Pt4AgCu5 (P4/mmm); EAM (force field); volume: 13.2 Å³/atom
Ti5Ge (Cmmm, #65); r2SCAN+D3(BJ)-ATM+SOC; volume: 16.2 Å³/atom